Calculated properties

crystal & system & functional & remark & result \\
\hline
Rb–Re pair (neutral atoms, isolated) & collision treated classically, repulsive wall only, lowest state found, as a function of relative translational energy & scalar-relativistic CCSD(T) & not checked against measurements; less sure, as one determinant describes the pair poorly & momentum-transfer cross section (at 100 eV) 5.07 Å²; momentum-transfer cross section (at 300 eV) 3.26 Å²; momentum-transfer cross section (at 1000 eV) 1.84 Å² \\
an isolated pair of neutral I and Au atoms & lowest electronic state found, classical scattering by the repulsive part of the potential, by centre-of-mass energy & scalar-relativistic CCSD(T) & not checked against measurements & momentum-transfer cross section (at 100 eV) 5.81 Å²; momentum-transfer cross section (at 300 eV) 3.91 Å²; momentum-transfer cross section (at 1000 eV) 2.29 Å²; momentum-transfer cross section (at 3000 eV) 1.28 Å² \\
Ni–Mo pair (neutral atoms, isolated) & collision treated classically, repulsive wall only, lowest state found, as a function of relative translational energy & scalar-relativistic PBE0 & not checked against measurements & momentum-transfer cross section (at 100 eV) 3.70 Å²; momentum-transfer cross section (at 300 eV) 2.38 Å²; momentum-transfer cross section (at 1000 eV) 1.37 Å²; momentum-transfer cross section (at 3000 eV) 0.736 Å² \\
Si–Pb pair (neutral atoms, isolated) & collision treated classically, repulsive wall only, lowest state found, as a function of relative translational energy & scalar-relativistic CCSD(T) & not checked against measurements; less sure, as one determinant describes the pair poorly & momentum-transfer cross section (at 1000 eV) 1.40 Å² \\
B–Ag pair (neutral atoms, isolated) & collision treated classically, repulsive wall only, lowest state found, as a function of relative translational energy & scalar-relativistic MP2 & not checked against measurements & momentum-transfer cross section (at 100 eV) 2.35 Å²; momentum-transfer cross section (at 300 eV) 1.39 Å²; momentum-transfer cross section (at 1000 eV) 0.644 Å²; momentum-transfer cross section (at 3000 eV) 0.277 Å² \\
Cl–Tc pair (neutral atoms, isolated) & collision treated classically, repulsive wall only, lowest state found, as a function of relative translational energy & scalar-relativistic Hartree-Fock & not checked against measurements & momentum-transfer cross section (at 100 eV) 3.94 Å²; momentum-transfer cross section (at 300 eV) 2.41 Å²; momentum-transfer cross section (at 1000 eV) 1.23 Å²; momentum-transfer cross section (at 3000 eV) 0.595 Å² \\
an isolated pair of neutral Al and Pb atoms & lowest electronic state found, classical scattering by the repulsive part of the potential, by centre-of-mass energy & scalar-relativistic PBE0 & not checked against measurements & momentum-transfer cross section (at 100 eV) 4.19 Å²; momentum-transfer cross section (at 300 eV) 2.57 Å²; momentum-transfer cross section (at 1000 eV) 1.34 Å²; momentum-transfer cross section (at 3000 eV) 0.667 Å² \\
an isolated pair of neutral Te and I atoms & lowest electronic state found, classical scattering by the repulsive part of the potential, by centre-of-mass energy & scalar-relativistic ωB97M-V & not checked against measurements & momentum-transfer cross section (at 100 eV) 6.14 Å²; momentum-transfer cross section (at 300 eV) 3.87 Å²; momentum-transfer cross section (at 1000 eV) 2.17 Å²; momentum-transfer cross section (at 3000 eV) 1.15 Å² \\
an isolated pair of neutral Mg and Nb atoms & lowest electronic state found, classical scattering by the repulsive part of the potential, by centre-of-mass energy & scalar-relativistic CCSD(T) & not checked against measurements & momentum-transfer cross section (at 100 eV) 3.71 Å² \\
F–Ge pair (neutral atoms, isolated) & collision treated classically, repulsive wall only, lowest state found, as a function of relative translational energy & scalar-relativistic MP2 & not checked against measurements & momentum-transfer cross section (at 100 eV) 2.52 Å²; momentum-transfer cross section (at 300 eV) 1.51 Å²; momentum-transfer cross section (at 1000 eV) 0.711 Å²; momentum-transfer cross section (at 3000 eV) 0.322 Å² \\
an isolated pair of neutral Ga and Y atoms & lowest electronic state found, classical scattering by the repulsive part of the potential, by centre-of-mass energy & scalar-relativistic Hartree-Fock & not checked against measurements & momentum-transfer cross section (at 100 eV) 4.39 Å²; momentum-transfer cross section (at 300 eV) 2.61 Å²; momentum-transfer cross section (at 1000 eV) 1.42 Å²; momentum-transfer cross section (at 3000 eV) 0.753 Å² \\
Mg–Hg pair (neutral atoms, isolated) & collision treated classically, repulsive wall only, lowest state found, as a function of relative translational energy & scalar-relativistic ωB97M-V & not checked against measurements & momentum-transfer cross section (at 100 eV) 4.06 Å²; momentum-transfer cross section (at 300 eV) 2.45 Å²; momentum-transfer cross section (at 1000 eV) 1.25 Å²; momentum-transfer cross section (at 3000 eV) 0.623 Å² \\
an isolated pair of neutral Cu and Kr atoms & lowest electronic state found, classical scattering by the repulsive part of the potential, by centre-of-mass energy & scalar-relativistic PBE0 & not checked against measurements & momentum-transfer cross section (at 100 eV) 3.78 Å²; momentum-transfer cross section (at 300 eV) 2.37 Å²; momentum-transfer cross section (at 1000 eV) 1.35 Å²; momentum-transfer cross section (at 3000 eV) 0.692 Å² \\
Fe–Ir pair (neutral atoms, isolated) & collision treated classically, repulsive wall only, lowest state found, as a function of relative translational energy & scalar-relativistic PBE0 & not checked against measurements & momentum-transfer cross section (at 100 eV) 4.00 Å²; momentum-transfer cross section (at 300 eV) 2.66 Å²; momentum-transfer cross section (at 1000 eV) 1.56 Å²; momentum-transfer cross section (at 3000 eV) 0.876 Å² \\
H–Hg pair (neutral atoms, isolated) & collision treated classically, repulsive wall only, lowest state found, as a function of relative translational energy & scalar-relativistic r²SCAN & not checked against measurements & momentum-transfer cross section (at 100 eV) 1.23 Å²; momentum-transfer cross section (at 300 eV) 0.613 Å²; momentum-transfer cross section (at 1000 eV) 0.239 Å²; momentum-transfer cross section (at 3000 eV) 0.0878 Å² \\
Kr–Rh pair (neutral atoms, isolated) & collision treated classically, repulsive wall only, lowest state found, as a function of relative translational energy & scalar-relativistic Hartree-Fock & not checked against measurements & momentum-transfer cross section (at 100 eV) 4.72 Å²; momentum-transfer cross section (at 300 eV) 3.02 Å²; momentum-transfer cross section (at 1000 eV) 1.67 Å²; momentum-transfer cross section (at 3000 eV) 0.869 Å² \\